PBE+D3(BJ) gives the (110) facet of orthorhombic tridymite (SiO2) [C2221, no. 20] (4.4 Å slab) a valence band maximum below the vacuum level of 8.42 eV. When SiO2 (amorphous) is measured, the ionisation energy is 9.4 eV.